Calculated properties

- amorphous AlF₃, reaction Al(Me2amd)* + 2 F* → Al vacancy + AlF2(Me2amd)(g) (Me2amd = N,N'-dimethylacetamidinate) at a top Al atom (originally bonded to 5 F), 1.39 nm^2 surface supercell: RPBE//r2SCAN+rVV10 (remark: not checked against measurements; one site of one small amorphous model) desorption energy of the etch product 1.75 eV
- wurtzite GaN, Li_{Ga}, charge 0, Cs but nearly C3v symmetry, local vibrational mode: the 5th highest of 5, in a phonon gap: DFT-r2SCAN share of the mode's kinetic energy (on the defect's Li) 0.54, share of the mode's kinetic energy (on an N 1.99 Å from the defect's Li) 0.13, share of the mode's kinetic energy (on an N 1.95 Å from the defect's Li) 0.03, share of the mode's kinetic energy (on an N 2.10 Å from the defect's Li) 0.02, angle of the motion from the c axis (for the defect's Li) 79 degrees
- organosilicate glass (SiCOH) with one methyl group to three Si (modelled as Si30C10O55H30), reaction Si-CH3 + HF → Si-F + CH4 of one molecule with one Si-CH3 bond, at one 1.83 Å bond picked as typical, with the attacked Si bonded to 3 O and 1 C, and the leaving C to 3 H and 1 Si at angles of 110°, 110° and 112° to the bond, with the molecule beside it, before it reacts: r2SCAN+rVV10 (remark: the glass is a bond-switching model) distance from the attacked Si to the leaving C 1.83 Å, distance from the attacked Si to the molecule's F 3.76 Å, distance from the molecule's F to the transferred H 0.95 Å, distance from the leaving C to the transferred H 3.92 Å
- monoclinic HfO₂, nearest-neighbor F_{O}–Fᵢ pair, charge +1, spin 1/2, on the O site with 3 Hf at a mean 2.08 Å, about C1 symmetry, nucleus: Hf with 7 O at 2.05 to 2.24 Å, 3.06 Å from the atom with the most spin: DFT-HSE06 (remark: a lower, rearranged state exists; the isotropic part lacks core polarization) isotropic ¹⁷⁷Hf hyperfine coupling a -6.51 MHz, axial ¹⁷⁷Hf hyperfine coupling b (A∥ = a + 2b) -0.19 MHz
- reaction ZrI2* → ZrI* + I* on Si-terminated ZrSi2(021) (axes c < a < b): harmonic transition-state theory on r2SCAN+rVV10//rev-vdW-DF2 (remark: the same calculation in rev-vdW-DF2 missed its lab check on barriers) log10 of the forward rate constant in s⁻¹ (200 °C) 5.4, log10 of the forward rate constant in s⁻¹ (300 °C) 6.6, log10 of the forward rate constant in s⁻¹ (400 °C) 7.5, log10 of the backward rate constant in s⁻¹ (300 °C, per site at unit coverages) 6.6
- CH2CO adsorbed on Ru(10-15): r2SCAN+rVV10//rev-vdW-DF2 (remark: the same calculation in rev-vdW-DF2 missed its lab check) adsorption energy (negative if bound) -2.70 eV, formation energy (against CH4(g), H2O(g) and H2(g)) 1.59 eV
- the reaction Ti(CH3CH(CH3)O)(NH)* → Ti(CH3CH(CH3)O)* + NH* on N/Ti-terminated TiN(100): r2SCAN+rVV10//rev-vdW-DF2 (remark: the same calculation in rev-vdW-DF2 missed its lab check) activation barrier from the adsorbed reactant 2.81 eV
- CH₃CH₂CH₂C adsorbate on Mo(110): rev-vdW-DF2 (remark: this method missed its lab check) formation energy (against CH4(g) and H2(g)) 1.76 eV
- interstitial O in amorphous In-Ga-Zn oxide (In:Ga:Zn = 1:3:2), at a site where it rests at charge 0 as a peroxide ion, with O bonded to Ga at 1.87 Å, Zn at 2.03 Å, and O bonded to Zn at 2.13 Å, In at 2.20 Å: HSE06 (relaxed in HSE06) (remark: a learned potential made the glass; not checked against measurements, and a related check on crystals missed; one site in one model; includes a lasting rearrangement of the glass) transition level below conduction band (0/-1) 0.64 eV, transition level above valence band (0/-2) 1.78 eV, transition level above valence band (0/-1) 2.21 eV
- amorphous phase of In-Ga-Zn-O with 1:4:1 cation stoichiometry, Ga atom (neighbours O at 1.85, 1.88, 1.89 and 1.96 Å; nearest metal Ga at 2.93 Å; 5.03 Å from the defect) at an O vacancy holding two H (charge +1; as H2; the missing O was bonded to 3 Ga; nearest metals Ga at 1.9 Å, Ga at 2.4 Å, Ga at 2.8 Å, Ga at 3.0 Å and Ga at 3.2 Å): HSE06 on r2SCAN geometries (remark: not checked against measurements; a learned potential made the glass; this method's Ga and In couplings were 30 to 70% too small in two measured radicals; the isotropic part lacks core polarization; this form is never the stable one in HSE06) isotropic ⁶⁹Ga hyperfine coupling 49.4 MHz, principal ⁶⁹Ga hyperfine value (smallest in size) 48.1 MHz, principal ⁶⁹Ga hyperfine value (middle in size) 48.3 MHz, principal ⁶⁹Ga hyperfine value (largest in size) 51.9 MHz
- a-In₂O₃ + 1 H2O (incorporated molecularly or as 2 OH): HISS (remark: a learned potential made the glass; not checked against measurements, and a related check on crystals missed) standard deviation over sites beside voids of the energy as two hydroxyls less that as the whole molecule 0.32 eV
- H loss from cyclic C(CCH₃)CCHCHCH* to cyclic C(CCH₂)CCHCHCH* and adsorbed H on Si-terminated NiSi₂(111): r2SCAN+rVV10//rev-vdW-DF2 (remark: the same calculation in rev-vdW-DF2 missed its lab check) activation barrier from the adsorbed reactant 1.22 eV
- gaseous dimethylsilane (SiH2Me2), C atom (bonded to 3 H and Si; one of 2 alike), single molecule in vacuum: r2SCAN+rVV10 bond length C-H 1.09 Å, bond length C-Si 1.87 Å
- low-density amorphous InGaZnO₄ (5.24 g/cm³), In atom (with a share of the trapped electrons; neighbours O at 2.04, 2.13 and 2.22 Å; nearest metal In at 2.78 Å; 2.87 Å from the defect) at interstitial H (charge -1; as a hydroxyl; nearest metals Zn at 2.3 Å, Zn at 2.6 Å, In at 2.9 Å, In at 3.0 Å and In at 3.3 Å): DFT-r2SCAN (remark: not checked against measurements; a learned potential made the glass; metals trap two of the electrons, and in HSE06 such forms are almost never as stable as charge +1; without the cell's charged background, about 0.2 eV higher per unit of positive charge; with the core hole its sign may differ) initial-state In 1s binding-energy shift (relative to its element's mean in the defect-free film) 0.83 eV, initial-state In 1s binding-energy shift (relative to the same atom without the defect) -0.29 eV
- gas-phase dissociative ionization e⁻ + Zr(tBu)Cl3 → ZrCl3 + tBu⁺ + 2 e⁻: PBE0-D3(BJ)//ωB97X-D3(BJ) (remark: not checked against measurements) thermochemical threshold energy at 0 K 9.28 eV
- AlN(101̄0) with one NH₂ on each surface Al atom and one H on each surface N atom, C atom (in C3H9Si; bonded to 3 H and Si; one of 3 alike) of the adsorbed product of the step N-H* + SiMe3(NMe2) → N-SiMe3* + HNMe2, coverage 1.08 × 10¹⁴ cm⁻²: r2SCAN ΔSCF on r2SCAN+rVV10 geometries (remark: its lab check passed, but had no case like this; the product may have lower forms) core-level C 1s binding energy (from the vacuum level of the adsorbate-free surface, calibrated to one measured line) 288.34 eV
- B solute at the fcc Ir Σ3 (112)[11̄0] STGB, interstitially segregated, 1.38 solute atoms per square nanometre: r2SCAN + Landauer transport (remark: this method missed its lab check on pure metals' clean boundaries; may not be converged) specific resistance added to the clean boundary's -0.031 fΩ m², specific resistance 0.543 fΩ m², mean electron reflection probability 52.0 %, Landauer conductance per area 0.9568 ×10¹⁵ S/m²
- gas-phase reaction AlH(N(CH3)2)2 → AlH(N(CH3)2)(CH3N) + CH3: a collision-limit estimate on ωB97M-V//PBE0-D3(BJ) with Lindemann falloff (remark: not checked against measurements) log10 of an upper bound on the rate constant in s⁻¹ (300 °C, in 100 Pa of N2) -13.1
- a shorted capacitor of polar (Pca21) Hf0.5Zr0.5O2 (111) between Ru(0001) electrodes, 6 cation planes thick, ordered alloy, hcp Ru strained to fit the film, abrupt single-domain model, polarization counted from cubic fluorite, with 1 O added for each outermost cation at its top interface, polarized toward the top interface, planes counted from the interface that the polarization points away from: r2SCAN+rVV10 (remark: not checked against measurements) out-of-plane polar cation-anion offset in cation plane 1 0.18 Å, out-of-plane polar cation-anion offset in cation plane 2 0.21 Å, out-of-plane polar cation-anion offset in cation plane 3 0.20 Å, out-of-plane polar cation-anion offset in cation plane 4 0.20 Å, out-of-plane polar cation-anion offset in cation plane 5 0.19 Å, out-of-plane polar cation-anion offset in cation plane 6 0.20 Å
- β-Si3N4(0001) with 6.0 NH2 and 6.0 NH per nm², reaction N-H* + SiH(NMe2)3 → N-SiH(NMe2)2* + HNMe2 (first ligand exchange), 1.50 nm² cell: HSE06-D3(BJ)//r2SCAN+rVV10 (remark: not checked against measurements) adsorption energy before reaction (negative if bound) -0.68 eV, reaction energy (from the separated reactants to the separated products) -0.61 eV, reaction energy (from the separated reactants to the adsorbed products, before desorption) -0.98 eV, desorption energy of the gaseous product 0.37 eV
- the gas-phase dissociative electron attachment e⁻ + CuCp(PMe3) → CuCp⁻ + PMe3: r2SCAN-D4//ωB97X-D3(BJ) (remark: not checked against measurements; a structure keeps a stray imaginary mode) thermochemical threshold energy at 0 K 1.58 eV
- Ca-doped tetragonal (P42/nmc) Hf₀.₅Zr₀.₅O₂ with Ca on 3.12% of cation sites and compensating vacancies on 1.56% of O sites, film constrained in plane to the (111) net of the polar phase, biaxially strained by +2%, own lowest-energy orientation, alloy modeled by one Zr₁₆Hf₁₅CaO₆₃ SQS: r2SCAN+rVV10 (remark: the tetragonal cell is distorted, and is tetragonal only on average) mean Bader charge of Ca 1.58 e, mean Bader charge of Hf 2.73 e, mean Bader charge of Zr 2.69 e, mean Bader charge of O -1.36 e
- Si(111) with one H bonded to every outermost Si atom, etch step (*Si)3SiH + NH3(g) → (*Si)2SiH(NH2) + *SiH (NH3 breaking the Si-Si back bond), 1.15 nm^2 surface supercell: rev-vdW-DF2//r2SCAN+rVV10 (remark: r2SCAN+rVV10 missed its lab check on barriers) activation barrier (from the adsorbed state) 1.74 eV, transition-state energy (relative to the separated reactants) 1.63 eV, reverse barrier 0.97 eV, overall barrier (largest rise from any state to a later one) 1.74 eV
- threefold-coordinated Si atom bonded to two Ge and one Si close to the interface between a HfO₂/SiO₂ bilayer and Si₀.₇₅Ge₀.₂₅(001) epitaxially strained to Si, 0.6 Å into the Si0.75Ge0.25 from interface 4, the lower (001) face of Si0.75Ge0.25 against SiO2, total charge 0, reaction: Si• + HF → Si-F + H: RPBE + transition-state theory with a kT/h prefactor (remark: one path at one site in one model; a route with other bond changes is lower; the released atom ends up bonded, not free; not checked against measurements) log10 of the zero-point-corrected forward rate per second (at 125 °C) -2.9, log10 of the zero-point-corrected forward rate per second (at 400 °C) 3.8, log10 of the zero-point-corrected reverse rate per second (at 125 °C) -5.2, log10 of the zero-point-corrected reverse rate per second (at 400 °C) 2.4